- SrCaAg [No. 12]: PET-OMat-S (machine-learned potential) arithmetic mean of the Voigt and Reuss shear moduli 10.50 GPa, VRH Young's modulus 27.09 GPa, Poisson's ratio (Voigt–Reuss–Hill average) 0.291, longitudinal wave speed cL in a polycrystal 3.114 km/s, polycrystalline shear wave velocity 1.692 km/s, Debye temperature ΘD from the average sound velocity 170.9 K
- (1 0 0)-oriented BaCaZnBi₂ surface [No. 36], 7.1 Å thin film: r2SCAN E_vac − E_VBM 3.53 eV
- ordered W₀.₇₅Mo₀.₂₅C, slab model of the (100) surface, approximately 7 Å in thickness, {11-20}-oriented in the parent hexagonal frame, vanadium in place of the outermost molybdenum: PBEsol (remark: doubtful) density of states within about 0.2 eV of the Fermi energy 0.517 states/eV per atom
- (1 0 0)-oriented Hf₂PtSi₂ surface [No. 127], 9.5 Å thin film: HSE06 density of states within about 0.2 eV of the Fermi energy 0.286 states/eV per atom
- Mg₂HgZn₃Te₆ [No. 156]: PBEsol length of lattice vector a 4.422 Å, c-axis length 21.79 Å
- HgTe [P3221], Mg substituting for Hg, 16.7% Mg: HSE06 (remark: doubtful) c-axis length 10.47 Å
- (1 0 0)-oriented Ba₄AsBr₅ surface [No. 71], 4.9 Å thin film: LDA calculated VBM–CBM gap 2.22 eV
- CdZn2Se3 [Cc], (010) surface, 6.1 Å film: HSE06 calculated VBM–CBM gap 2.63 eV
- AgNCO [No. 11]: HSE06+D3 calculated maximum gap around the Fermi energy 4.479 eV, calculated HOMO-LUMO gap 4.479 eV
- IrRh₂In₄, slab model of the (101̄1) surface, approximately 8 Å thick, indexed in the ordered unit cell, with Ga on the outermost In sites: HSE06 density of states within about 0.2 eV of the Fermi energy 0.380 states/eV per atom
- Cu₂GeS₃ [No. 43]: r2SCAN length of lattice vector a 7.462 Å, unit-cell parameter b 22.41 Å, c-axis length 10.48 Å
- TiWSi₄ [No. 12]: r2SCAN V/N 14.2 Å³ per atom